DFT results

1. Be4Co3Ru (Fmm2, orthorhombic), gap: HSE06, wavelength: 248, period: 100, width: 30, height: 150: r2SCAN, with independent particles refractive index n of the film at 248 nm 1.50, 248 nm k value of the film 1.87
2. OPb (P4/nmm, tetragonal), gap: HSE06, wavelength: 248, period: 100, width: 30, height: 225: r2SCAN with the gap of HSE06, with independent particles refractive index n of the film at 248 nm 2.92, 248 nm k value of the film 2.05
3. BaBi3O4SeI (P4/nmm), gap: own, wavelength: 248, period: 100, width: 30, height: 150: r2SCAN with the gap of VASP's r2SCAN, with independent particles refractive index n of the film at 248 nm 2.49, 248 nm k value of the film 1.82
4. Ge2Mn5O20Ti3 (P2/m, monoclinic), gap: own, wavelength: 248, period: 100, width: 30, height: 150: r2SCAN+U, with independent particles refractive index n of the film at 248 nm 2.05, 248 nm k value of the film 1.82
5. chalcopyrite GaLiTe2 (I-42d, tetragonal), gap: G0W0, wavelength: 248, period: 100, width: 30, height: 150: r2SCAN+rVV10 with the gap of G0W0@r2SCAN, with independent particles refractive index n of the film at 248 nm 2.99, 248 nm k value of the film 1.49
6. GeI2 (R-3m), gap: HSE06, wavelength: 248, period: 100, width: 30, height: 150: r2SCAN with the gap of HSE06, with independent particles refractive index n of the film at 248 nm 2.54, 248 nm k value of the film 3.22
7. Cu2Li2LuTe4 (P-3m1, trigonal), gap: HSE06, wavelength: 248, period: 100, width: 30, height: 150: r2SCAN, with independent particles refractive index n of the film at 248 nm 2.78, 248 nm k value of the film 2.03